TiPI in P3m1, 2D sheet, 2-layer
functional: DFT (r2SCAN)
remark: doubtful
electron affinity: 3.77 eV

(010)-oriented KScBr4 surface in Cmmm, t_film = 5.3 Å
functional: DFT-PBE
electron affinity: 3.86 eV

ScGe2SbS5 in P3m1, 2D sheet, 1 ML
functional: revTPSS
remark: doubtful
electron affinity: 4.32 eV

(11-20)-oriented CdZnS2 surface in P3m1, t_film = 7.9 Å
functional: DFT-PBEsol
electron affinity: 3.99 eV

(010)-oriented MgCdSe2 surface in Pmn21, t_film = 8.5 Å
functional: PBEsol+D3(BJ)
electron affinity: 4.11 eV

In5GaTe4Se2, 2D sheet
functional: PBE+rVV10L
electron affinity: 3.90 eV

ZrTiO4 in Pmma, (100) surface, 5.8 Å film
functional: RPBE
electron affinity: 4.03 eV

Al2TeSe, 2D sheet
functional: LAK
remark: doubtful
electron affinity: 3.28 eV